Simulation summary

G0W0 from r2SCAN, with spin-orbit coupling where it matters, averaged at 300 K, over all directions gives InSbTe [Pnma, #62] an average electron effective mass (G0W0) of 0.29 m0.
G0W0 from r2SCAN, with spin-orbit coupling where it matters, averaged at 300 K, over all directions gives GaSbSe₃ [Pnma, #62] an average electron effective mass (G0W0) of 0.526 m0.
G0W0 from r2SCAN, with spin-orbit coupling where it matters, averaged at 300 K, over all directions gives Ba₂O₆ThZr [C2/m, #12] an average electron effective mass (G0W0) of 0.598 m0.
G0W0 from r2SCAN, with spin-orbit coupling where it matters, averaged at 300 K, over all directions predicts that monoclinic RbTaO3 [C2/m] has an average electron effective mass (G0W0) of 4.23 m0.
G0W0 from r2SCAN, with spin-orbit coupling where it matters, averaged at 300 K, over all directions gives Ga₄SSe₃ [P6₃mc, #186] an average electron effective mass (G0W0) of 0.261 m0.
G0W0 from r2SCAN, with spin-orbit coupling where it matters, averaged at 300 K, over all directions gives monoclinic Nb₂O₆Sr an average electron effective mass (G0W0) of 1.68 m0.
G0W0 from r2SCAN, with spin-orbit coupling where it matters, averaged at 300 K, over all directions gives AgZn2BO4 [I-42m] an average electron effective mass (G0W0) of 0.298 m0.
G0W0 from r2SCAN, with spin-orbit coupling where it matters, averaged at 300 K, over all directions predicts that AgInSe₃Zn [Cm, #8] has an average electron effective mass (G0W0) of 0.11 m0.
G0W0 from r2SCAN, with spin-orbit coupling where it matters, averaged at 300 K, over all directions predicts that Mg₅S₄Se [I4/mmm, #139] has an average electron effective mass (G0W0) of 0.348 m0.
G0W0 from r2SCAN, with spin-orbit coupling where it matters, averaged at 300 K, over all directions gives Ag₂GeHgS₄ [Pna2₁, #33] an average electron effective mass (G0W0) of 0.158 m0.